First-principles data

| formula | system | theory | remark | result |
|---|---|---|---|---|
| amorphous In-Ga-Zn-O (In:Ga:Zn = 5:1:6) | Zn atom (bonded to 4 O; 2.63 Å from the defect) at interstitial H (charge +1; as a hydroxyl; nearest metals Zn at 2.5 Å, Zn at 2.6 Å, In at 2.7 Å, In at 3.0 Å and Zn at 3.3 Å) | r2SCAN meta-GGA | such values missed their lab check; a learned potential made the glass | ⁶⁷Zn quadrupole coupling constant (C_Q) -19.7 MHz; quadrupolar asymmetry parameter ηQ 0.80 |
| amorphous In-Ga-Zn-O (In:Ga:Zn = 4:2:3) | Zn atom (bonded to 4 O at 1.98 to 2.06 Å), defect-free, quenched sample 1 | LAK on r²SCAN geometries | such values missed their lab check; a learned potential made the glass | ⁶⁷Zn quadrupole coupling constant (C_Q) -12.3 MHz |
| amorphous indium zinc oxide with an atomic In:Zn ratio of 2:1 | Zn atom (neighbours O at 1.93, 1.94 and 2.02 Å; H at 1.56 Å; nearest metal Zn at 2.75 Å; 1.56 Å from the defect) at an O vacancy holding one H (charge -1; as H on metal; the missing O was bonded to 3 In and 1 Zn; nearest metals In at 1.8 Å, In at 2.0 Å, Zn at 2.1 Å, In at 3.2 Å and In at 3.4 Å) | HSE06 on r²SCAN geometries | such values missed their lab check; a learned potential made the glass; it may ionize in a larger cell; metals trap two of the electrons, and in HSE06 such forms are almost never as stable as charge +1; includes a lasting rearrangement of the glass | ⁶⁷Zn quadrupole coupling constant (C_Q) 21.8 MHz; quadrupolar asymmetry parameter ηQ 0.56 |
| amorphous indium zinc oxide with an atomic In:Zn ratio of 1:3 | Zn atom (bonded to 4 O at 1.94 to 2.06 Å), defect-free, quenched sample 2 | HSE06 on r²SCAN geometries | such values missed their lab check; a learned potential made the glass | ⁶⁷Zn quadrupole coupling constant (C_Q) -17.6 MHz |
| amorphous InGaZnO4 (cooled at 3 K/ps) | Zn atom (neighbours O at 1.92, 2.10 and 2.11 Å; H at 1.58 Å; nearest metal Ga at 2.94 Å; 1.58 Å from the defect) at an O vacancy holding one H (charge -1; as H on metal; the missing O was bonded to 1 Ga and 3 Zn; nearest metals Zn at 2.0 Å, Ga at 2.0 Å, In at 2.1 Å, Zn at 2.8 Å and Ga at 2.9 Å) | r2SCAN meta-GGA | such values missed their lab check; a learned potential made the glass; metals trap two of the electrons, and in HSE06 such forms are almost never as stable as charge +1 | ⁶⁷Zn quadrupole coupling constant (C_Q) -37.6 MHz; quadrupolar asymmetry parameter ηQ 0.87 |
| amorphous indium zinc oxide with an atomic In:Zn ratio of 1:2 | Zn atom (bonded to 4 O; 3.26 Å from the defect) at an O vacancy holding one H (charge +1; as H on metal; the missing O was bonded to 2 In and 2 Zn; nearest metals Zn at 2.0 Å, Zn at 2.1 Å, In at 2.1 Å, In at 2.4 Å and Zn at 3.4 Å) | r2SCAN meta-GGA | such values missed their lab check; a learned potential made the glass | ⁶⁷Zn quadrupole coupling constant (C_Q) 22.5 MHz; quadrupolar asymmetry parameter ηQ 0.52 |
| amorphous In-Ga-Zn oxide (In:Ga:Zn = 1:4:1) | Zn atom (bonded to 5 O at 1.95 to 2.33 Å), defect-free, quenched sample 2 | HSE06 on r²SCAN geometries | such values missed their lab check; a learned potential made the glass | ⁶⁷Zn quadrupole coupling constant (C_Q) -15.9 MHz |
| amorphous indium zinc oxide with an atomic In:Zn ratio of 1:5 | Zn atom (bonded to 4 O; to 5 O without the defect; 2.12 Å from the defect) at an O vacancy (charge 0; the missing O was bonded to 1 In and 3 Zn; nearest metals Zn at 1.7 Å, Zn at 1.8 Å, Zn at 2.1 Å, In at 2.2 Å and Zn at 2.9 Å) | r2SCAN meta-GGA | such values missed their lab check; a learned potential made the glass; it may ionize in a larger cell | ⁶⁷Zn quadrupole coupling constant (C_Q) 27.2 MHz; quadrupolar asymmetry parameter ηQ 0.43 |
| amorphous In-Ga-Zn-O (In:Ga:Zn = 3:1:1) | Zn atom (bonded to 4 O; 2.89 Å from the defect) at an O vacancy (charge +2; the missing O was bonded to 2 In and 1 Zn; nearest metals In at 2.6 Å, In at 2.6 Å, Zn at 2.9 Å, Ga at 3.1 Å and In at 3.5 Å) | r2SCAN meta-GGA | such values missed their lab check; a learned potential made the glass; includes a lasting rearrangement of the glass | ⁶⁷Zn quadrupole coupling constant (C_Q) -19.6 MHz; quadrupolar asymmetry parameter ηQ 0.64 |
| amorphous In-Ga-Zn oxide (In:Ga:Zn = 1:1:4) | Zn atom (bonded to 5 O at 2.02 to 2.23 Å), defect-free, quenched sample 2 | r2SCAN meta-GGA | such values missed their lab check; a learned potential made the glass | ⁶⁷Zn quadrupole coupling constant (C_Q) 9.5 MHz; quadrupolar asymmetry parameter ηQ 0.30 |
| amorphous In-Ga-Zn oxide (In:Ga:Zn = 1:3:2) | Zn atom (bonded to 4 O and 1 H; to 4 O without the defect; 2.05 Å from the defect) at interstitial H (charge -1; as H on metal; nearest metals Ga at 1.6 Å, Zn at 2.0 Å, Ga at 2.6 Å, Ga at 2.9 Å and Ga at 3.0 Å) | HSE06 on r²SCAN geometries | such values missed their lab check; a learned potential made the glass; usually not the lowest form at this charge | ⁶⁷Zn quadrupole coupling constant (C_Q) 24.4 MHz |
| amorphous In-Ga-Zn oxide (In:Ga:Zn = 2:1:2) | Zn atom (bonded to 4 O at 1.82 to 2.32 Å), defect-free, quenched sample 2 | r²SCAN with semicore states | such values missed their lab check; a learned potential made the glass | ⁶⁷Zn quadrupole coupling constant (C_Q) -39.9 MHz |
| amorphous gallium zinc oxide with an atomic Ga:Zn ratio of 1:1 | Zn atom (bonded to 4 O and 1 H; to 4 O without the defect; 1.88 Å from the defect) at interstitial H (charge -1; as H on metal; nearest metals Zn at 1.7 Å, Zn at 1.9 Å, Zn at 2.3 Å, Zn at 2.8 Å and Zn at 3.0 Å) | HSE06 on r²SCAN geometries | such values missed their lab check; a learned potential made the glass; usually not the lowest form at this charge; includes a lasting rearrangement of the glass | ⁶⁷Zn quadrupole coupling constant (C_Q) -14.4 MHz |
| amorphous In-Ga-Zn-O (In:Ga:Zn = 2:1:3) | Zn atom (bonded to 4 O; 3.39 Å from the defect) at interstitial H (charge -1; as H on metal; nearest metals Ga at 1.6 Å, Ga at 2.0 Å, Zn at 2.6 Å, Zn at 3.1 Å and In at 3.3 Å) | HSE06 on r²SCAN geometries | such values missed their lab check; a learned potential made the glass; usually not the lowest form at this charge | ⁶⁷Zn quadrupole coupling constant (C_Q) 16.1 MHz |
| amorphous gallium zinc oxide with an atomic Ga:Zn ratio of 1:5 | Zn atom (bonded to 4 O at 1.91 to 2.02 Å) (the 3rd highest in coupling of 3 such), defect-free, quenched sample 1 | r2SCAN meta-GGA | such values missed their lab check; a learned potential made the glass | ⁶⁷Zn quadrupole coupling constant (C_Q) -19.8 MHz; quadrupolar asymmetry parameter ηQ 0.61 |
| amorphous In-Ga-Zn-O (In:Ga:Zn = 3:1:2) | Zn atom (bonded to 5 O; to 4 O without the defect; 3.39 Å from the defect) at interstitial H (charge -1; as a hydroxyl; nearest metals Zn at 2.5 Å, Ga at 2.6 Å, Zn at 2.6 Å, Zn at 2.6 Å and In at 2.7 Å) | LAK on r²SCAN geometries | such values missed their lab check; a learned potential made the glass; it may ionize in a larger cell; metals trap two of the electrons, and in HSE06 such forms are almost never as stable as charge +1; includes a lasting rearrangement of the glass | ⁶⁷Zn quadrupole coupling constant (C_Q) 31.1 MHz |
| amorphous In-Ga-Zn-O (In:Ga:Zn = 2:2:1) | Zn atom (bonded to 4 O at 1.88 to 2.13 Å), defect-free, quenched sample 6 | r²SCAN with semicore states | such values missed their lab check; a learned potential made the glass; the sign means little, as η is near 1 | ⁶⁷Zn quadrupole coupling constant (C_Q) -22.5 MHz |
| amorphous In-Ga-Zn-O (In:Ga:Zn = 1:1:2) | Zn atom (bonded to 4 O; to 5 O without the defect; 2.35 Å from the defect) at an O vacancy holding one H (charge -1; as H on metal; the missing O was bonded to 2 In and 2 Zn; nearest metals In at 1.7 Å, Zn at 1.9 Å, Zn at 2.0 Å, Zn at 2.6 Å and Zn at 3.3 Å) | LAK on r²SCAN geometries | such values missed their lab check; a learned potential made the glass; it may ionize in a larger cell; metals trap two of the electrons, and in HSE06 such forms are almost never as stable as charge +1; includes a lasting rearrangement of the glass | ⁶⁷Zn quadrupole coupling constant (C_Q) 31.4 MHz |
| amorphous In-Ga-Zn oxide (In:Ga:Zn = 1:3:6) | Zn atom (bonded to 5 O at 1.94 to 2.25 Å), defect-free, quenched sample 1 | HSE06 on r²SCAN geometries | such values missed their lab check; a learned potential made the glass | ⁶⁷Zn quadrupole coupling constant (C_Q) -21.2 MHz |
| amorphous In-Ga-Zn-O (In:Ga:Zn = 5:1:3) | Zn atom (bonded to 5 O; to 4 O without the defect; 2.41 Å from the defect) at interstitial H (charge -1; as a hydroxyl; nearest metals Zn at 2.4 Å, In at 2.6 Å, In at 2.7 Å, In at 2.7 Å and In at 2.8 Å) | HSE06 on r²SCAN geometries | such values missed their lab check; a learned potential made the glass; it may ionize in a larger cell; metals trap two of the electrons, and in HSE06 such forms are almost never as stable as charge +1 | ⁶⁷Zn quadrupole coupling constant (C_Q) 19.1 MHz |
| amorphous In-Ga-Zn-O (In:Ga:Zn = 1:2:1) | Zn atom (bonded to 4 O; 3.34 Å from the defect) at interstitial H (charge -1; as a hydroxyl; nearest metals Ga at 2.3 Å, In at 2.5 Å, Ga at 2.6 Å, In at 2.8 Å and Ga at 2.9 Å) | r2SCAN meta-GGA | such values missed their lab check; a learned potential made the glass; it may ionize in a larger cell; metals trap two of the electrons, and in HSE06 such forms are almost never as stable as charge +1; includes a lasting rearrangement of the glass | ⁶⁷Zn quadrupole coupling constant (C_Q) 19.9 MHz; quadrupolar asymmetry parameter ηQ 0.55 |
| amorphous In-Ga-Zn-O (In:Ga:Zn = 2:1:1) | Zn atom (bonded to 4 O at 1.96 to 2.06 Å), defect-free, quenched sample 7 | LAK on r²SCAN geometries | such values missed their lab check; a learned potential made the glass | ⁶⁷Zn quadrupole coupling constant (C_Q) -19.2 MHz |
| amorphous indium zinc oxide with an atomic In:Zn ratio of 1:1 | Zn atom (bonded to 4 O at 1.91 to 2.11 Å), defect-free, quenched sample 1 | r²SCAN with semicore states | such values missed their lab check; a learned potential made the glass | ⁶⁷Zn quadrupole coupling constant (C_Q) 30.9 MHz |
| amorphous In-Ga-Zn-O (In:Ga:Zn = 2:3:1) | Zn atom (bonded to 5 O; 3.53 Å from the defect) at an O vacancy (charge 0; the missing O was bonded to 1 In and 3 Ga; nearest metals In at 1.8 Å, Ga at 2.0 Å, Ga at 2.3 Å, Ga at 2.3 Å and Zn at 3.5 Å) | LAK on r²SCAN geometries | such values missed their lab check; a learned potential made the glass; the sign means little, as η is near 1 | ⁶⁷Zn quadrupole coupling constant (C_Q) 20.5 MHz |